Calculated properties

Re4S3Se4Te (Pm) | rev-vdW-DF2 | formation energy -0.2 eV/atom
ScZr3N (Cmcm) | DFT (PBE) | formation energy -0.7 eV/atom
Ni7PdSi8 (Pm) | MACE-MPA-0 (machine-learned potential) | formation energy -0.5 eV/atom
Al3Cu3Ir2 (C2/m) | DFT (r2SCAN) | formation energy -0.5 eV/atom
Si3C (R3m) | DFT (PBE) | formation energy 0.3 eV/atom
Ga7PAs5Sb (R3m) | PBEsol+D3(BJ) (remark: doubtful: it includes the strain energy of another functional's geometry) | formation energy -0.2 eV/atom
Pb3Ge3STe5 (Pmmm) | DFT (PBE) | formation energy -0.2 eV/atom
CuPbOF (P4/nmm) | SevenNet-l3i5 (machine-learned potential) (remark: doubtful: it relaxed to a cell whose proportions differ from the given one's by over 8%) | formation energy -1.0 eV/atom
V2CrScO8 (C2/m) | PBE+U | formation energy -2.7 eV/atom
Ti6ZrN7 (C2/m) | PET-OMAD-S (machine-learned potential) | formation energy -1.9 eV/atom
Al4Cu2NiIr (Pmmm) | DFT (r2SCAN) (remark: doubtful: it includes the strain energy of another functional's geometry) | formation energy -0.5 eV/atom
Fe3RuW2 (Ama2) | MACE-MPA-0 (machine-learned potential) | formation energy 0.0 eV/atom